tetragonal Y5Pd4Ga intermetallic (space group #123), (110) surface plane, 9.8 Å thin film by BEEF-vdW => density of states within about 0.2 eV of the Fermi energy 0.661 states/eV per atom
orthorhombic Y2FeIrGa4 intermetallic (space group #38), (010) surface plane, 8.4 Å thin film by DFT-HSE06 (remark: not the ground state) => density of states within about 0.2 eV of the Fermi energy 0.385 states/eV per atom, spin polarization near E_F -4.66 %, maximum local spin moment 3.156 μ_B
tetragonal UCuBi2 intermetallic (space group #129) by mTASK (remark: not the ground state) => density of states within about 0.2 eV of the Fermi energy 0.992 states/eV per atom, spin polarization near E_F 77.11 %, maximum local spin moment 2.662 μ_B
tetragonal RuGeSi (space group #129), (001) surface plane, 10.7 Å thin film by DFT-HSE06 (remark: doubtful) => density of states within about 0.2 eV of the Fermi energy 0.247 states/eV per atom
Pd3In2Sb (space group Cmcm), (100) surface, 12.2 Å film by SOGGA => density of states within about 0.2 eV of the Fermi energy 0.511 states/eV per atom
orthorhombic V5Au intermetallic (space group #65), (100) surface plane, 8.7 Å thin film by WC => density of states within about 0.2 eV of the Fermi energy 1.268 states/eV per atom
GdIr2Si2 (space group I4/mmm), (100) surface, 8.1 Å film by DFT-r2SCAN (remark: not the ground state) => density of states within about 0.2 eV of the Fermi energy 0.609 states/eV per atom, spin polarization near E_F 8.63 %, maximum local spin moment 7.172 μ_B
calcium platinum arsenide Ca2PtAs2, (001) surface slab, thickness t ≈ 10 Å (ordered-cell indices) by DFT-PBEsol => density of states within about 0.2 eV of the Fermi energy 0.581 states/eV per atom